According to r²SCAN+rVV10, a free-standing wurtzite (P6_3mc) GaN(11-20) slab with 10 cation layers (surface loading of 3 H2O for every 29 Å² of each face) (remark: not checked against measurements; some molecules are loosely bound and turn easily; sensitive to the arrangement of H) has a mean q_Bader of OH bound to 1 cation (face with higher E_vac) of -0.66 e.